{"formula": "B20 cobalt monosilicide", "sg": "P2₁3", "case": "substitutional sulfur on the silicon site (S_Si)", "xc": "RPBE", "remark": "not checked against measurements", "V_rel [Å3]": 1.0, "slope of the defect formation energy versus biaxial strain in the (001) plane (tensile positive) [meV/%]": -16, "strain coefficient of the formation energy for uniaxial stress along [100], tension positive [meV/%]": -6}
{"formula": "monoclinic gallium(III) oxide", "case": "substitutional iron on the gallium site (Fe_Ga), energetically preferred configuration in each charge state", "xc": "r²SCAN", "remark": "not checked against measurements", "relaxation volume ΔV_rel of the -1 charge state, Fermi energy at the valence band edge [Å3]": 5.3, "relaxation volume (charge state -1, electron reservoir at the CBM) [Å3]": -1.9}
{"formula": "zincblende silicon carbide", "case": "boron–vacancy defect pair (B_C–V_C), energetically preferred configuration in each charge state", "xc": "DD-r2SCAN", "remark": "not checked against measurements", "relaxation volume ΔV_rel of the +1 charge state, Fermi energy at the valence band edge [Å3]": 4.2, "relaxation volume (charge state +1, electron reservoir at the CBM) [Å3]": 3.9, "(dE_f/dε_∥)_min over orientations, (001) biaxial strain, tension positive, q = +1, EF = E_VBM [meV/%]": -99, "maximum dE_f/dε over defect orientations for biaxial tensile strain in the (001) plane, q = +1, EF at the VBM [meV/%]": -49, "lowest slope of formation energy vs. tensile strain among defect orientations, uniaxial stress along [110], charge +1, Fermi level at the valence band maximum [meV/%]": -60, "max ∂E_form/∂ε for [110] uniaxial stress, tension positive, maximum taken over orientations, charge state q = +1, εF = VBM [meV/%]": -14}
{"formula": "Mo3Si", "sg": "Pm-3n", "case": "interstitial Mo, in an open site, not as a dumbbell, lowest such form found", "xc": "r²SCAN", "relaxation volume V_rel calculated with a supercell of 128 lattice sites [Å3]": 25.8, "net atomic charge of interstitial Mo from Bader analysis [e]": -0.29}
{"formula": "wurtzite gallium nitride", "sg": "P6₃mc", "case": "substitutional rhenium on the gallium site (Re_Ga), energetically preferred configuration in each charge state", "xc": "r²SCAN", "remark": "not checked against measurements", "relaxation volume ΔV_rel of the +1 charge state, Fermi energy at the valence band edge [Å3]": 4.6, "relaxation volume (charge state +1, electron reservoir at the CBM) [Å3]": 10.3, "slope of defect formation energy vs. (001) biaxial tensile strain, charge state +1, Fermi level at VBM [meV/%]": -149, "lowest slope of formation energy vs. tensile strain among defect orientations, uniaxial stress along [100], charge +1, Fermi level at the valence band maximum [meV/%]": -59, "max ∂E_form/∂ε for [100] uniaxial stress, tension positive, maximum taken over orientations, charge state q = +1, εF = VBM [meV/%]": -46}
{"formula": "monoclinic hafnia", "case": "magnesium–copper defect pair (Mg_Hf–Cuᵢ), energetically preferred configuration in each charge state", "xc": "r²SCAN", "remark": "not checked against measurements", "relaxation volume ΔV_rel of the 0 charge state [Å3]": 5.0}
{"formula": "niobium", "sg": "Im-3m", "case": "off-center F on the Nb site", "xc": "r²SCAN", "relaxation volume V_rel calculated with a supercell of 216 lattice sites [Å3]": -3.7, "shortest defect–Nb distance [angstrom]": 2.23, "Δr(F), displacement of the defect atom from the site centre [angstrom]": 1.32, "Q_Bader(F), defect atom [e]": -0.84}
{"formula": "zincblende Si₀.₅Ge₀.₅", "case": "fluorine at an interstitial site (Fᵢ), ordered alloy, lowest-energy configuration for each charge state", "xc": "DD-r2SCAN", "remark": "not checked against measurements", "relaxation volume ΔV_rel of the -1 charge state, Fermi energy at the valence band edge [Å3]": 6.3, "relaxation volume (charge state -1, electron reservoir at the CBM) [Å3]": 9.0, "slope of defect formation energy vs. (001) biaxial tensile strain, charge state -1, Fermi level at VBM [meV/%]": -45, "lowest slope of formation energy vs. tensile strain among defect orientations, uniaxial stress along [110], charge -1, Fermi level at the valence band maximum [meV/%]": -31, "max ∂E_form/∂ε for [110] uniaxial stress, tension positive, maximum taken over orientations, charge state q = -1, εF = VBM [meV/%]": -12}
{"formula": "iridium", "sg": "Fm-3m", "case": "helium hopping between interstitial positions, at the highest-energy saddle point for 3D diffusion, He coordinated by 2 Ir", "xc": "r²SCAN", "remark": "rough, from a coarse k-mesh", "V_rel [Å3]": 8.5}
{"formula": "IrAl", "sg": "Pm-3m", "case": "substitutional nickel on the iridium site (Ni_Ir)", "xc": "r²SCAN", "remark": "it's magnetic in only some functionals", "relaxation volume V_rel calculated with a supercell of 216 lattice sites [Å3]": -3.0, "shortest defect–Al distance [angstrom]": 2.53, "Q_Bader(Ni), defect atom [e]": -1.07, "local magnetic moment of the Ni defect atom, positive when parallel to the cell's total moment [Bohr magnetons]": 0.32}
{"formula": "bixbyite indium(III) oxide", "case": "substitutional lithium on the indium site (Li_In), energetically preferred configuration in each charge state", "xc": "HSE06", "remark": "not checked against measurements", "relaxation volume ΔV_rel of the 0 charge state [Å3]": -2.8, "biaxial strain coefficient of the defect formation energy ((001) plane, tensile positive), lowest value over all orientations, charge state 0 [meV/%]": -27, "largest (most positive or least negative) strain derivative of the formation energy among defect orientations, (001) biaxial tension, q = 0 [meV/%]": 127, "strain derivative of the defect formation energy for uniaxial stress along [110] (tensile strain positive), charge state 0, minimum over defect orientations [meV/%]": -9, "strain derivative of the defect formation energy for uniaxial stress along [110] (tensile strain positive), charge state 0, maximum over defect orientations [meV/%]": 93}
{"formula": "m-zirconium dioxide", "case": "substitutional silicon on the zirconium site (Si_Zr), energetically preferred configuration in each charge state", "xc": "r²SCAN", "remark": "not checked against measurements", "relaxation volume ΔV_rel of the -1 charge state, Fermi energy at the valence band edge [Å3]": 5.6, "relaxation volume (charge state -1, electron reservoir at the CBM) [Å3]": 5.5}
{"formula": "diamond cubic silicon", "case": "carbon–fluorine defect pair (Cᵢ–Fᵢ), energetically preferred configuration in each charge state", "xc": "DD-r2SCAN", "relaxation volume ΔV_rel of the 0 charge state [Å3]": 15.9, "biaxial strain coefficient of the defect formation energy ((001) plane, tensile positive), lowest value over all orientations, charge state 0 [meV/%]": -199, "largest (most positive or least negative) strain derivative of the formation energy among defect orientations, (001) biaxial tension, q = 0 [meV/%]": 26, "strain derivative of the defect formation energy for uniaxial stress along [110] (tensile strain positive), charge state 0, minimum over defect orientations [meV/%]": -118, "strain derivative of the defect formation energy for uniaxial stress along [110] (tensile strain positive), charge state 0, maximum over defect orientations [meV/%]": 54}
{"formula": "tantalum nitride", "sg": "P-62m", "case": "hydrogen hopping between interstitial positions, at the highest-energy transition state for diffusion along [001], H coordinated by 1 N", "xc": "r²SCAN", "remark": "rough, from a coarse k-mesh", "V_rel [Å3]": 3.0}
{"formula": "CsCl-type nickel monoaluminide", "case": "substitutional magnesium on the aluminum site (Mg_Al)", "xc": "r²SCAN", "remark": "not checked against measurements", "V_rel [Å3]": 3.2, "slope of the defect formation energy versus biaxial strain in the (001) plane (tensile positive) [meV/%]": -25, "strain coefficient of the formation energy for uniaxial stress along [100], tension positive [meV/%]": -8}
{"formula": "β-Si3N4", "sg": "P63/m", "case": "interstitial C, in its lowest form at each charge", "xc": "HSE06", "remark": "not checked against measurements", "relaxation volume ΔV_rel of the -2 charge state, Fermi energy at the valence band edge [Å3]": 7.8, "relaxation volume (charge state -2, electron reservoir at the CBM) [Å3]": 3.4, "slope of defect formation energy vs. (001) biaxial tensile strain, charge state -2, Fermi level at VBM [meV/%]": -95, "lowest slope of formation energy vs. tensile strain among defect orientations, uniaxial stress along [100], charge -2, Fermi level at the valence band maximum [meV/%]": -180, "max ∂E_form/∂ε for [100] uniaxial stress, tension positive, maximum taken over orientations, charge state q = -2, εF = VBM [meV/%]": 82}
{"formula": "W", "sg": "Im-3m", "case": "Y on W's site", "xc": "RPBE", "remark": "the same calculation in PBEsol missed its lab check", "V_rel [Å3]": 7.2, "slope of the defect formation energy versus biaxial strain in the (110) plane (tensile positive) [meV/%]": -156, "strain coefficient of the formation energy for uniaxial stress along [100], tension positive [meV/%]": -59}
{"formula": "pentamolybdenum trisilicide", "sg": "I4/mcm", "case": "molybdenum self-interstitial (Moᵢ), displacing one Si atom from its lattice site", "xc": "r²SCAN", "relaxation volume V_rel calculated with a supercell of 192 lattice sites [Å3]": 22.5, "shortest defect–Si distance [angstrom]": 2.48}
{"formula": "rhodium metal", "sg": "Fm-3m", "case": "gallium–vacancy defect pair (Ga_Rh–V_Rh), at the energy minimum of the migration path", "xc": "RPBE", "remark": "the same calculation in PBEsol missed its lab check", "V_rel [Å3]": -4.2}
{"formula": "cubic yttria", "case": "vacancy–hydrogen defect pair (V_Y–Hᵢ), energetically preferred configuration in each charge state", "xc": "DD-r2SCAN", "remark": "not checked against measurements", "relaxation volume ΔV_rel of the -2 charge state, Fermi energy at the valence band edge [Å3]": 6.9, "relaxation volume (charge state -2, electron reservoir at the CBM) [Å3]": -2.5, "(dE_f/dε_∥)_min over orientations, (001) biaxial strain, tension positive, q = -2, EF = E_VBM [meV/%]": -103, "maximum dE_f/dε over defect orientations for biaxial tensile strain in the (001) plane, q = -2, EF at the VBM [meV/%]": -34, "lowest slope of formation energy vs. tensile strain among defect orientations, uniaxial stress along [110], charge -2, Fermi level at the valence band maximum [meV/%]": -53, "max ∂E_form/∂ε for [110] uniaxial stress, tension positive, maximum taken over orientations, charge state q = -2, εF = VBM [meV/%]": 26}
{"formula": "ruthenium aluminide", "sg": "Pm-3m", "case": "substitutional rhodium on the ruthenium site (Rh_Ru)", "xc": "r²SCAN", "relaxation volume V_rel calculated with a supercell of 216 lattice sites [Å3]": -0.3, "shortest defect–Al distance [angstrom]": 2.59, "Q_Bader(Rh), defect atom [e]": -2.01}
{"formula": "zirconium disilicide", "sg": "Cmcm", "case": "zirconium vacancy (V_Zr)", "xc": "r²SCAN", "relaxation volume V_rel calculated with a supercell of 216 lattice sites [Å3]": -7.9, "distance from the vacancy to the nearest Si atom [angstrom]": 2.55}
{"formula": "gold", "sg": "Fm-3m", "case": "magnesium on a lattice site (Mg_Au)", "xc": "RPBE", "remark": "the same calculation in PBEsol missed its lab check", "V_rel [Å3]": -0.7, "slope of the defect formation energy versus biaxial strain in the (111) plane (tensile positive) [meV/%]": 3, "strain coefficient of the formation energy for uniaxial stress along [100], tension positive [meV/%]": 0}
{"formula": "rocksalt tantalum carbide", "sg": "Fm-3m", "case": "tantalum vacancy (V_Ta)", "xc": "r²SCAN", "remark": "not checked against measurements", "V_rel [Å3]": -2.5, "slope of the defect formation energy versus biaxial strain in the (001) plane (tensile positive) [meV/%]": 86, "strain coefficient of the formation energy for uniaxial stress along [100], tension positive [meV/%]": 37}